{"formula": "Mg solute at the Σ9 (221)[1-10] STGB in bcc Mo", "case": "areal solute density 1.12 atoms/nm²", "xc": "DFT (PBEsol)", "remark": "the same calculation in r2SCAN missed its lab check", "segregation energy at the most stable site, relative to the most stable site in bulk Mo (negative = bound) [eV]": -0.87}
{"formula": "hydrogen interfacial diffusion at the coincidence-lattice interface of Mo(110) against Ti(0001)", "case": "15:14 surface unit cells, twist angle 0.4°, in-plane strain in Ti of 1.4% and -0.6%", "xc": "RPBE", "remark": "the same calculation in r2SCAN missed its lab check; an idealized interface; the defect probably lies lower away from the interface; a lower structure of the clean boundary exists", "solute segregation energy from the preferred site in bulk molybdenum (negative for binding) [eV]": -1.04}
{"formula": "Cl diffusion along the coincidence interface of Mo(110) with N-terminated wurtzite AlN(000-1)", "case": "6:5 coincidence cell, rotation angle 19.5°, AlN strained by 1.4% and -0.6%", "xc": "r2SCAN meta-GGA", "remark": "this method missed its lab check; an idealized interface", "solute segregation energy from the preferred site in bulk molybdenum (negative for binding) [eV]": -2.86}